Formula, Space group, System, Functional, Remark, Result
amorphous In-Zn-O with In:Zn = 1:5, -, "O atom (bonded to 3 In and 1 Zn; 3.51 Å from the defect) at an O vacancy (charge 0; the missing O was bonded to 1 In and 3 Zn; nearest metals Zn at 1.6 Å, Zn at 1.7 Å, In at 2.2 Å, Zn at 2.6 Å and Zn at 3.1 Å)", DFT (r2SCAN), not checked against measurements; a learned potential made the glass; with the core hole its sign may differ, initial-state chemical shift of the O 1s binding energy from its mean in the defect-free film -0.13 eV; defect-induced initial-state shift in the O 1s binding energy of the same atom -0.12 eV
clean TiN(100), -, "surface Ti atom (bonded to 5 N, and to F of the adsorbate; 0.1 Å above the adsorbate-free surface's top heavy atom; one of 2 alike) beside reacted F2 (split into 2 × F (on Ti)), coverage 0.86 per nm²", PBEsol ΔSCF on r²SCAN+rVV10 geometries, "its lab check passed, but had no case like this; other products may be lower", binding energy offset of the titanium 2p3/2 photoemission peak from the substrate's own peak 0.78 eV
Ca1 Zn5, #191, -, hybrid DFT (HSE06), not checked against measurements, "areal ballistic conductance for transport normal to the (0001) plane 0.564 ×10¹⁵ S/m²; areal ballistic conductance for transport normal to the (10-10) plane 0.566 ×10¹⁵ S/m²; areal ballistic conductance for transport normal to the (11-20) plane 0.595 ×10¹⁵ S/m²; areal ballistic conductance for transport normal to the (10-11) plane 0.656 ×10¹⁵ S/m²; ballistic conductance per area, mean over all planes 0.627 ×10¹⁵ S/m²"
amorphous Si3N4 with 4.3 NH2 and 4.3 NH per nm², -, "reaction [C2F3O2]* + Ru(tmm)(CO)3 → [C2F3O2]Ru(tmm)(CO)2* + CO (Ru(tmm)(CO)3 = tricarbonyl(trimethylenemethane)ruthenium) at a full inhibitor layer of CF3COOH (bound by CF3COOH + NH2* → C2O2F3* + NH3; 3.4 per nm²), 1.16 nm² cell", ωB97M-V//r²SCAN+rVV10, not checked against measurements; an unconfirmed saddle; its edge-sharing tetrahedra may be unusually reactive; one patch of a glass that a learned potential made; the slab has a lower form, apparent activation energy relative to the separated reactants 1.02 eV; barrier height measured from the adsorbed state 1.61 eV
"loss of one H atom from adsorbed CH3CHCH to the Cu(111) surface, leaving CH2CHCH* and H*", -, -, optB88-vdW//rev-vdW-DF2, the same calculation in rev-vdW-DF2 missed its lab check, reaction barrier measured from the adsorbed reactant 1.24 eV
Σ7(321)[-111] symmetric tilt GB of CsCl-type RuAl with Ru replacing Al, -, 3.0 solute atoms per nm², LAK + Landauer transport, the same calculation in r2SCAN missed its lab check on pure metals' clean boundaries; may not be converged, segregation-induced change in GB specific resistance 0.25 fΩ m²; RA product 1.43 fΩ m²; electron reflection coefficient R (mean) 66.1 %; Landauer conductance per unit cross-sectional area 0.4621 ×10¹⁵ S/m²
clean W(100) surface, -, "one impact of a neutral 25 eV He atom, incident along the normal, on a line that passes 1.18 Å from W at the top and 1.37 Å from W 1.5 Å below the top, slab at 0 K", r²SCAN molecular dynamics, "not checked against measurements; one trajectory, not a mean", final count N_broken of broken slab bonds 0.00
amorphous In-Zn-O with In:Zn = 1:1, -, "O atom (bonded to 4 Zn; 2.92 Å from the defect) at interstitial H (charge +1; as a hydroxyl; nearest metals Zn at 2.5 Å, In at 2.6 Å, In at 2.6 Å, Zn at 2.6 Å and Zn at 2.9 Å)", HSE06 on r²SCAN geometries, such values missed their lab check; a learned potential made the glass; includes a lasting rearrangement of the glass, ¹⁷O C_Q -1.33 MHz
amorphous InGaZnO4 (cooled at 270 K/ps), -, "Zn atom (bonded to 4 O; 3.19 Å from the defect) at interstitial H (charge -1; as a hydroxyl; nearest metals Zn at 2.2 Å, Zn at 2.3 Å, In at 2.5 Å, In at 2.6 Å and In at 2.7 Å)", DFT (r2SCAN), "such values missed their lab check; a learned potential made the glass; metals trap two of the electrons, and in HSE06 such forms are almost never as stable as charge +1; includes a lasting rearrangement of the glass", ⁶⁷Zn quadrupole coupling C_Q (eQV_zz/h) 35.7 MHz; EFG asymmetry parameter η 0.30
the gas-phase dissociative ionization e⁻ + InMe2(NHtBu) → InMe2 + NHtBu⁺ (rearranged) + 2 e⁻, -, -, r²SCAN-D4//ωB97X-D3(BJ), not checked against measurements, thermodynamic threshold (T = 0 K) 7.79 eV
isolated Se⁰–Xe⁰ atom pair, -, "lowest electronic state found, relative to the separate atoms", scalar-relativistic LDA, not checked against measurements, V(r = 2.2 Å) 0.711 eV; V(r = 2.4 Å) -0.023 eV; V(r = 2.6 Å) -0.096 eV; V(r = 2.8 Å) 0.017 eV; V(r = 3 Å) -0.142 eV; V(r = 3.25 Å) -0.184 eV
amorphous Ga-Zn-O with Ga:Zn = 1:5, -, "O atom (bonded to 1 Ga and 3 Zn; 3.28 Å from the defect) at an O vacancy (charge 0; the missing O was bonded to 4 Zn; nearest metals Zn at 1.4 Å, Zn at 1.9 Å, Zn at 1.9 Å, Ga at 3.3 Å and Zn at 3.5 Å)", DFT (r2SCAN), not checked against measurements; a learned potential made the glass; with the core hole its sign may differ, initial-state chemical shift of the O 1s binding energy from its mean in the defect-free film -0.24 eV; defect-induced initial-state shift in the O 1s binding energy of the same atom 0.00 eV